{"formula": "AlH(CH3)2Cl(ads) on RuAl(110) with Al/Ru termination", "xc": "rev-vdW-DF2", "remark": "some starts fell apart, so it may be short-lived", "d_min(Al–Ru), adsorbate Al to surface Ru [Å]": 2.61, "minimum Al-Al bond length between adsorbate and surface [Å]": 2.73, "d_min(C–Ru), adsorbate C to surface Ru [Å]": 2.50, "d_min(Cl–Ru), adsorbate Cl to surface Ru [Å]": 2.57, "d_min(Cl–Al), adsorbate Cl to surface Al [Å]": 2.58, "d_min(H–Ru), adsorbate H to surface Ru [Å]": 1.77}